When one Xe atom in hydrogenated amorphous silicon carbonitride (SiCN:H) with 21% H (modelled as Si46N32C26H28) (at one cell's bottleneck, in a ring of 11 Si, 4 C and 7 N atoms, centred 1.66 Å from the nearest atom of the undisturbed glass, closest contact Xe to H 2.37 Å, at the transition state) is calculated with r²SCAN+rVV10 (remark: the glass is a bond-switching model; counted from a lower form of the glass), the Bader charge on Xe is 0.04 e, the largest single-atom displacement of the glass network is 1.73 Å and the deformation energy of the glass is 1.35 eV.